Computed values

Formula	Symmetry	Theory	Result
Hf2TaAl	P4/mmm	DFT (r2SCAN)	DOS(E_F) (with SOC) 0.90 per eV per atom; E_coh (SOC) 5.97 eV/atom
PdPtSe4	C2/m	r2SCAN+rVV10	DOS(E_F) (with SOC) 0.32 per eV per atom
BaSn₄	I4/mmm, No. 139	DFT (r2SCAN)	DOS(E_F) (with SOC) 0.43 per eV per atom
Sr2Au7Ga12	P-3	DFT (r2SCAN)	DOS(E_F) (with SOC) 0.33 per eV per atom
VCrCoIr	Pmmm, No. 47	DFT (r2SCAN)	DOS(E_F) (with SOC) 0.68 per eV per atom; E_coh (SOC) 4.96 eV/atom
ordered Hf₀.₅Ti₀.₅Cu₂Al	P4/mmm, No. 123	DFT (r2SCAN)	DOS(E_F) (with SOC) 0.34 per eV per atom; E_coh (SOC) 4.52 eV/atom
LaPd₄Au	F4̄3m, No. 216	DFT (r2SCAN)	DOS(E_F) (with SOC) 0.55 per eV per atom
Pt₃ZnAl₂	P4/mmm, No. 123	DFT (r2SCAN)	DOS(E_F) (with SOC) 0.36 per eV per atom; E_coh (SOC) 4.88 eV/atom
Li3Cu2PtO6	C2/m	DFT (r2SCAN)	DOS(E_F) (with SOC) 0.35 per eV per atom; E_coh (SOC) 4.16 eV/atom
Sc₆OsZn₅	Cmmm, No. 65	DFT (r2SCAN)	DOS(E_F) (with SOC) 0.64 per eV per atom; E_coh (SOC) 3.72 eV/atom
Mg₄HfPd₅	P4/mmm, No. 123	DFT (r2SCAN)	DOS(E_F) (with SOC) 0.45 per eV per atom
YCu3Pt4O12	Im-3	DFT (r2SCAN)	DOS(E_F) (with SOC) 0.29 per eV per atom; E_coh (SOC) 4.55 eV/atom
ScHf₂NbN₄	P2/m, No. 10	DFT (r2SCAN)	DOS(E_F) (with SOC) 0.31 per eV per atom; E_coh (SOC) 7.01 eV/atom
PbIrBr6	C2/m	r2SCAN+rVV10	DOS(E_F) (with SOC) 0.45 per eV per atom
Ta₂Ru₅Rh	Pbam, No. 55	DFT (r2SCAN)	DOS(E_F) (with SOC) 0.99 per eV per atom; E_coh (SOC) 6.63 eV/atom
CsSrAg2Te4	I4mm	r2SCAN+rVV10	DOS(E_F) (with SOC) 0.18 per eV per atom
Ag₆InBi	Pmm2, No. 25	DFT (r2SCAN)	DOS(E_F) (with SOC) 0.28 per eV per atom
Ta₂PdSe₄S₂	C2/m, No. 12	r2SCAN+rVV10	DOS(E_F) (with SOC) 0.15 per eV per atom
CaNiIr₂Al₄	R3̄m, No. 166	DFT (r2SCAN)	DOS(E_F) (with SOC) 0.42 per eV per atom; E_coh (SOC) 4.96 eV/atom
La₆Sb₂PTe₃	C2/m, No. 12	r2SCAN+rVV10	DOS(E_F) (with SOC) 0.41 per eV per atom
CaOsSi	P4/nmm, No. 129	DFT (r2SCAN)	DOS(E_F) (with SOC) 0.35 per eV per atom; E_coh (SOC) 5.36 eV/atom
Y4SbPS2	P2/m	DFT (r2SCAN)	DOS(E_F) (with SOC) 0.35 per eV per atom
V₃W₂Cr₄	P3̄m1, No. 164	DFT (r2SCAN)	DOS(E_F) (with SOC) 0.49 per eV per atom; E_coh (SOC) 4.74 eV/atom
EuPdPb2	Cmcm	DFT (r2SCAN)	DOS(E_F) (with SOC) 0.58 per eV per atom
BaPt₄Au₈	I4/mmm, No. 139	DFT (r2SCAN)	DOS(E_F) (with SOC) 0.48 per eV per atom
ScRhIrIn	F4̄3m, No. 216	DFT (r2SCAN)	DOS(E_F) (with SOC) 0.20 per eV per atom
Sr₅Au₅Zn₂	C2/m, No. 12	DFT (r2SCAN)	DOS(E_F) (with SOC) 0.49 per eV per atom
Ag₄Te₃	Fd3̄m, No. 227	r2SCAN+rVV10	DOS(E_F) (with SOC) 0.20 per eV per atom
Mg₈Pt₂Bi₃	Cmmm, No. 65	DFT (r2SCAN)	DOS(E_F) (with SOC) 0.21 per eV per atom
ordered LaRh₂Sb₁.₅As₀.₅	P4̄m2, No. 115	DFT (r2SCAN)	DOS(E_F) (with SOC) 0.55 per eV per atom
ScRhIr₂B₂	Cmmm, No. 65	DFT (r2SCAN)	DOS(E_F) (with SOC) 0.24 per eV per atom; E_coh (SOC) 6.43 eV/atom
IrCuGe4	I4/mcm	DFT (r2SCAN)	DOS(E_F) (with SOC) 0.14 per eV per atom